Computed values

Within GGA-PBEsol, Mg3CdHf4Pt6 [Pm, No. 6] (remark: doubtful: it relaxed to a cell whose proportions differ from the given one's by over 8%) is found to have a calculated electronic band gap of 0.00 eV.
Sc2Rh4Pt2B [I4/mmm, No. 139] was studied in r2SCAN meta-GGA, where its calculated electronic band gap equals 0.00 eV.
Mg6MnGa2 (10-10) [P-62m, No. 189] (film thickness 13.9 Å) was studied in HSE06 hybrid DFT (remark: not the ground state), where its calculated electronic band gap equals 0.00 eV.
Within HSE12, TaNbN (010) [P21/m, No. 11] (film thickness 9.3 Å) is found to have a calculated electronic band gap of 0.00 eV.
Within OFR2, Mg2CdS2Se [Cmc21, No. 36] is found to have a calculated electronic band gap of 2.49 eV.
ScPO3 [R3m, No. 160] was studied in SOGGA11, where its calculated electronic band gap equals 2.99 eV.
Mg2CdZn5O8 [Pm, No. 6] was studied in HSE06 hybrid DFT, where its calculated electronic band gap equals 2.39 eV.
Within r2SCAN meta-GGA, Ta3Al2C (001) [P4132, No. 213] (film thickness 7.0 Å) is found to have a calculated electronic band gap of 0.00 eV.
Fe12GaSn [P2/m] was studied in r2SCAN meta-GGA, where its calculated electronic band gap equals 0.00 eV.
Within r2SCAN meta-GGA, Nb2AsP (010) [Imm2, No. 44] (film thickness 15.3 Å) is found to have a calculated electronic band gap of 0.00 eV.
Within DD-RSH-CAM, Li2GeS3 [Imm2, No. 44] is found to have a calculated electronic band gap of 3.06 eV.
Within PBEsol+DMFT, Zr3Mn2Zn (110) [P4/mmm, No. 123] (film thickness 4.5 Å) is found to have a calculated electronic band gap of 0.00 eV.
Within HSE06 hybrid DFT, the (10-10) surface of CdSn3Se4 [R-3m] (6.0 Å film) is found to have a calculated electronic band gap of 0.35 eV.
YScCS [R3m] was studied in r2SCAN meta-GGA (remark: doubtful: the gap is so narrow that the bands may be crossed or inverted), where its calculated electronic band gap equals 0.04 eV.
The (101) surface of Ca5Au4In [P4/mmm] (10.5 Å film) was studied in HSE12s, where its calculated electronic band gap equals 0.00 eV.
The (100) surface of V5Ga3 [I-4m2] (9.1 Å film) was studied in N12, where its calculated electronic band gap equals 0.00 eV.
Within rev-vdW-DF2, an ultrathin sheet of Sn2SSe3 [Pmn21, No. 31] (2-layer) is found to have a calculated electronic band gap of 0.59 eV.
Within HSE06 hybrid DFT, Sr2CuO2Br (11-20) [R-3m, No. 166] (film thickness 8.0 Å) is found to have a calculated electronic band gap of 3.00 eV.
A (100) slab of Co2Ge (thickness: approx. 7 Å) was studied in r2SCAN meta-GGA, where its calculated electronic band gap equals 0.00 eV.
Sc6IrTeSe [P-62c, No. 190] was studied in rVV10, where its calculated electronic band gap equals 0.00 eV.
Within HSE06 hybrid DFT, ScIrO4 (010) [P21/c, No. 14] (film thickness 7.6 Å) (remark: doubtful) is found to have a calculated electronic band gap of 0.42 eV.
Mg2Cd8S6TeSe3 [Pm, No. 6] was studied in r2SCAN meta-GGA, where its calculated electronic band gap equals 1.20 eV.
Within r2SCAN meta-GGA, BaSr2Mg2In2 (11-20) [R-3m, No. 166] (film thickness 13.0 Å) is found to have a calculated electronic band gap of 0.00 eV.
Within r2SCAN+D3(BJ), WVO4 [I41md] is found to have a calculated electronic band gap of 0.00 eV.